Computed values

Task: estimate the r²SCAN-L result for Y2ScZn(110) surface (P4mm) (12.1 Å thin film) (remark: doubtful: it includes the strain energy of another functional's geometry).
Answer: surface energy γ 1.0 J/m²

Q: What does r²SCAN+SOC give for Ba2CuZn(11-20) surface (R3m) (4.5 Å thin film) (remark: doubtful: it includes the strain energy of another functional's geometry)?
A: The surface energy γ is 0.5 J/m².

Task: estimate the DFT (PBEsol) result for the (11-20) surface of Ag2Cu5 (R-3m) (4.0 Å film) (remark: doubtful).
Answer: N(E) within ~0.2 eV of E_F 0.272 states/eV per atom

Q: What does mBEEF give for a thin film exposing the (010) face of BeZnTe2 (t_film ≈ 8 Å, surface ∥ parent {11-20}_hex, S replacing the outermost Te)?
A: The electron affinity is 3.2 eV.

Task: estimate the hybrid DFT (HSE06) result for Y2PtSi(001) surface (P2_1/m) (14.6 Å thin film) (remark: doubtful: it includes the strain energy of another functional's geometry).
Answer: surface energy γ 1.3 J/m²

Task: estimate the PET-OMAD-S+D3(BJ) (machine-learned potential) result for SrMg5Te6 (C2/m).
Answer: volume 26 Å^3/atom

Task: estimate the DFT (r2SCAN) result for Ti5Ru4Ga(110) surface (P4/mmm) (6.5 Å thin film).
Answer: surface energy γ 2.4 J/m²

Task: estimate the HISS result for IrPdCuGa(110) surface (F-43m) (8.4 Å thin film).
Answer: workfunction 5.0 eV

Q: What does hybrid DFT (HSE06) give for the point defect Pb_Ru in RuAl2 (I4/mmm) (with 4.17% lead) (remark: doubtful)?
A: The calculated gap between the highest occupied and lowest unoccupied levels is 0.000 eV and the total magnetic moment per cell is 2 μ_B.

Task: estimate the rVV10 result for the point defect Ga_Zn in Cu2ZnSnO4 (Pmm2) (1/4 substitution).
Answer: largest on-site spin moment 0.528 μ_B

Task: estimate the HSE06+D3 result for NbSe2I2 (C2/m).
Answer: calculated E_gap 1.8 eV

Task: estimate the r²SCAN+SOC result for MgScPt (Pnma).
Answer: N(E) within ~0.4 eV of E_F 0.566 states/eV per atom

Task: estimate the DFT (r2SCAN) result for the point defect V_Al× in NiAl6 (R-3) (63-atom supercell).
Answer: N(E) within ~0.4 eV of E_F 0.367 states/eV per atom

Task: estimate the r²SCAN+D4 result for RbCuC2 (P4_2/mmc).
Answer: calculated maximum gap around the Fermi energy 1.985 eV and calculated gap between the highest occupied and lowest unoccupied levels 1.985 eV

Task: estimate the DFT (PBEsol) result for the point defect Ag_Mg (next to 6 Mg and 8 Y) in Mg3Y4Ga (P4/mmm) (1/12 substitution).
Answer: N(E) within ~0.4 eV of E_F 0.904 states/eV per atom

Q: What does HSEsol give for PdAu4Ag4(001) surface (I4/mmm) (6.0 Å thin film)?
A: The calculated E_gap is 0.0 eV.